the gas-phase ion-pair formation e⁻ + SiH2(iPr) → SiH(iPr)⁺ + H⁻ + e⁻ | B2GP-PLYP-D3(BJ)//ωB97X-D3(BJ) (remark: not checked against measurements) | minimum energy thermochemically required for the reaction at 0 K 10.19 eV
(110)-oriented rock-salt MgO/BeO superlattice, repeat unit of 3 + 1 cation layers, cell fully relaxed in Pm symmetry | HSE06 on r2SCAN+rVV10 geometries (remark: not checked against measurements) | calculated energy gap 6.63 eV
molybdenum mononitride (Pnma, orthorhombic), Ru impurity, element-rich limits at μ_i = μ_i(pure element) or where a vacancy formation energy reaches zero, other compounds neglected | PBEsol on r2SCAN geometries (remark: the same calculation in r2SCAN missed its lab check; the perfect host can distort, which makes this less sure; this route is in doubt) | equilibrium activation energy Q for diffusion via Mo vacancies in the Mo-rich limit, measured from its lowest-energy site 3.95 eV | equilibrium activation energy for diffusion by the Mo vacancy mechanism, relative to its most stable site (N-rich limit) 2.88 eV
HfO2 in the orthorhombic Pbcn structure with 3.12% Gd and 3.12% Nb substitution on the cation sublattice, cell and ions relaxed to zero stress, single Hf30GdNbO64 SQS cell | DFT (LDA) (remark: not checked against measurements) | total energy relative to the ferroelectric orthorhombic phase (Pca21) 119.8 meV per formula unit
OH⁻ attack on Ge(OH)3-F in water leading to Ge–F cleavage, 3 added explicit waters, c(etchant) = 1 mol/L, along the associative path | r2SCAN-D4/SMD//B3LYP-D4 (remark: this method missed its lab check) | G(reactant complex) − G(separated reactants) at 25 °C -25.5 kJ/mol | G(TS1) − ΣG(isolated reactants) at 25 °C (Ge–O bond formation and 2 H transfers) -3.7 kJ/mol | free energy ΔG of the reaction intermediate referenced to infinitely separated reactants (adduct, 25 °C) -54.8 kJ/mol | G_rel(TS2) at 25 °C (Ge–F bond rupture, isolated reactants = 0) -36.8 kJ/mol | ΔG(separated reactants → product complex) at 25 °C -52.7 kJ/mol
Co(0001) with an adatom, reaction Co* + 2 HCl(g) + TMEDA(g) → CoCl2(TMEDA)(g) + H2(g) (TMEDA = tetramethylethylenediamine) at the added Co atom (originally bonded to 3 Co), periodic surface cell, 1.31 nm² in area | rev-vdW-DF2//r2SCAN+rVV10 (remark: not checked against measurements) | energy of the overall reaction per atom removed -1.67 eV
alpha-quartz SiO2 (P3221), Ir on Si's site, charge +2, spin 1/2, about C2 symmetry | PBEsol on HSE06 geometries | N↑ − N↓ summed over all Ir atoms 0.43 electrons | N↑ − N↓ summed over all O atoms 0.56 electrons | N↑ − N↓ summed over all Si atoms 0.01 electrons
gas-phase reaction Si(CH3)3(OC(CH3)(CHC(CH3)(O))) → Hacac + Si(CH2)(CH3)2, Hacac: acetylacetone (enol) | r2SCAN-D4//PBE0-D3(BJ) (remark: the same calculation in ωB97M-V missed its lab check on main-group barriers) | activation enthalpy at 298 K (one step) 287.3 kJ/mol
an adlayer of NbCp on Si-terminated NbSi2(10-12), 1.53 nm² cell | RPBE//rev-vdW-DF2 (remark: not checked against measurements; the surface itself rearranges; may be far too high, as forms that rebuild the surface were set aside) | mean formation energy per adsorbate at 3.3 per nm², against Nb(s), CH4(g) and H2(g) 5.38 eV | mean formation energy per adsorbate at 3.9 per nm², against Nb(s), CH4(g) and H2(g) 5.75 eV
hafnon (hafnium(IV) silicate), B_{i}, most stable configuration on the diffusion path | DFT-PBEsol (remark: a rival form or path lies close; not checked against measurements) | Ω_rel for q = -1 with E_F at the valence-band maximum 12.0 Å³ | relaxation volume of the defect with charge -1, electron chemical potential at the CBM 8.4 Å³
m-hafnium(IV) oxide, Sc_{Hf}, charge 0, spin 1/2, about C1 symmetry, nucleus: O with 3 Hf at 2.04 to 2.19 Å, 2.7 Å from the atom with the most spin | DFT-HSE06 (remark: a lower, rearranged state exists; the sign means little, as η is near 1) | nuclear quadrupole coupling constant of ¹⁷O -1.48 MHz | η_Q 0.95
silicon (100) surface (2×1) whose dimers each carry one hydrogen atom and one OH group, with all the groups on the same side of the row, C atom (in C6H16HfN2; bonded to 3 H and C; one of 2 alike) of the adsorbed product of the step O-H* + O-Hf(NEtMe)3* → (O)2Hf(NEtMe)2* + HNEtMe (earlier: Hf(NEtMe)4 binds at O-H and loses NEtMe as HNEtMe), surface coverage 0.85 nm⁻² | r2SCAN on r2SCAN+rVV10 geometries (remark: the product may have lower forms) | ground-state Bader charge of C -0.01 e | final-state partial charge on C from Bader analysis, including the charge of the core hole -1.10 e | increase in the adsorbate's Bader electron population with the core hole (an overestimate of the charge transfer) 0.10
the reaction MoO(C2H5)Cl2* + H* → MoOCl2* + C2H6* on Mo(110) | harmonic transition-state theory on rev-vdW-DF2 (remark: this method missed its lab check on barriers; the saddle is only one stage's, and another may be higher; DFT didn't follow the whole path) | log10 of the forward rate constant in s⁻¹ at 200 °C, per site at unit coverages -1.9 | log10 of the forward rate constant in s⁻¹ at 300 °C, per site at unit coverages 0.7 | log10 of the forward rate constant in s⁻¹ at 400 °C, per site at unit coverages 2.5 | log10(k_rev/s⁻¹) at 300 °C, per site at unit coverages 4.0
RuTaTe4 (Pmn2_1, orthorhombic), r2SCAN-optimized geometry with lattice parameters a < b < c | LAK (remark: without dispersion, so weakly bound layers or chains may lie too far apart) | Sharvin conductance per unit area through the (001) plane 0.0591 ×10¹⁵ S/m² | Sharvin conductance per unit area through the (100) plane 0.261 ×10¹⁵ S/m² | Sharvin conductance per unit area through the (010) plane 0.0842 ×10¹⁵ S/m² | Sharvin conductance per unit area through the (110) plane 0.251 ×10¹⁵ S/m² | Sharvin conductance per unit area through the (101) plane 0.252 ×10¹⁵ S/m² | Sharvin conductance per unit area through the (011) plane 0.0788 ×10¹⁵ S/m²
clean (100)-oriented TiN surface, reaction [C6H18NSi2]* + MoO2Cl2 → Cl* + [C6H18NSi2]MoO2Cl* at a full inhibitor layer of hexamethyldisilazane (bound by SiMe3(NHSiMe3) → Si2C6H18N* + ½ H2; 1.7 per nm²), 1.78 nm² of surface per supercell | optB88-vdW//r2SCAN+rVV10 (remark: not checked against measurements; a lower path may exist; its electronic state is in doubt; the top may be a constrained point on the way into the layer) | TS energy relative to separated reactants -0.36 eV
InGaZnO4 (P2/m), N on O's site next to a vacancy of Zn, Ga and Zn ordered in rows, charge -2, spin 1/2, on the O site with 2 Ga and 2 Zn at a mean 2.03 Å, about Cs symmetry, nucleus: Ga with 4 O at 1.89 to 2.05 Å and 1 N at 1.90 Å, 1.9 Å from the atom with the most spin, mean of 2 alike | DD-PBE0 on HSE06 geometries | e²qQ/h for ⁶⁹Ga -20.8 MHz | Voronoi atomic spin population ρ -0.006 electrons
Cu2O(100) with 5.6×10¹⁴ cm⁻² bridging OH (copper native oxide model), reaction O-H* + WCl5 → O-WCl4* + HCl, A = 1.43 nm², P = 10 Pa | transition-state theory on HSE06-D3(BJ)//r2SCAN+rVV10 (remark: r2SCAN+rVV10 missed its lab check on sticking probabilities; a lower, reacted state exists; with estimated vibrations) | log10(k_rev/s⁻¹) at 250 °C 6.7 | log10 γ (γ = reaction probability per collision) at 250 °C 0.0
β-Si3N4(0001) surface with 6.0 OH/nm² and 6.0 NH/nm², ordered monolayer of the silanetriol C6H8O3Si (O-H* + R-Si(OH)3 → O-Si(OH)2R* + H2O, R = phenyl), 2 molecules/nm², 1 per cell | BEEF-vdW on rev-vdW-DF2 geometries (remark: this kind of calculation missed its lab check; such changes were mostly too negative; the silanes aren't cross-linked) | vacuum level shift ΔE_vac on coating, excluding band bending -1.99 eV
reaction C2* → 2 C* on Si-terminated C49-TiSi2(021) (axes a < c < b) | r2SCAN+rVV10//rev-vdW-DF2 (remark: not checked against measurements) | reaction energy with each species adsorbed separately -0.97 eV
the gas-phase dissociative electron attachment e⁻ + Me2C=CH2 → CH3C(CH2)2⁻ + H, parent molecule: isobutene | B2GP-PLYP-D3(BJ)//ωB97X-D3(BJ) (remark: not checked against measurements) | minimum energy thermochemically required for the reaction at 0 K 3.23 eV
one Nb atom filling a single Si vacancy 0.6 Å beneath the Co/Si-terminated (100) facet of CoSi | BEEF-vdW on rescaled rev-vdW-DF2 geometries (remark: the same calculation in rev-vdW-DF2 missed its lab check on pure metals) | energy change on moving the impurity to this site from an equivalent site 4.4 Å below the surface -0.54 eV
Si-Si bond breaking by HF in the presence of H3O⁺ in water for silicon modeled as a Si(SiH3)2(OH)-SiH3 cluster, 3 additional explicit water molecules, 1 M preassociated etchant, associative pathway | PBE0-D3(BJ)/SMD//B3LYP-D4 (remark: this method missed its lab check) | Δ‡G at 25 °C (greatest increase from the reactants or any preceding local minimum) 126.0 kJ/mol | lg(k/s⁻¹) per bond from Eyring theory at 25 °C and c(preassociated etchant) = 1 mol/L -9.3
Mo3Al (Pm-3n), off-center H on Al's site | PBEsol + defect scattering theory (remark: not checked against measurements) | dilute-limit defect resistivity per at.% 4.49 μΩ cm per at.%
alpha-gallium mononitride, Y_{Ga}, defect conc. 1E20/cm³, charge 0 | HSE06 (partly with r2SCAN force constants) + T-matrix and Boltzmann transport (remark: the same calculation in r2SCAN missed its lab check; from a small supercell, whose images affect the defect strongly) | mode-averaged phonon-defect scattering rate at ν = 1 THz 0.18 ns⁻¹ | mode-averaged phonon-defect scattering rate at ν = 1.5 THz 1.0 ns⁻¹ | mode-averaged phonon-defect scattering rate at ν = 2 THz 4.4 ns⁻¹ | mode-averaged phonon-defect scattering rate at ν = 3 THz 81 ns⁻¹ | mode-averaged phonon-defect scattering rate at ν = 4 THz 93 ns⁻¹ | mode-averaged phonon-defect scattering rate at ν = 6 THz 29 ns⁻¹